Task: estimate the HSE result for the (100) face of Ga2BaGe2 in I4/mmm, tetragonal (8.9-Å-thick slab).
Answer: calculated electronic band gap 0.00 eV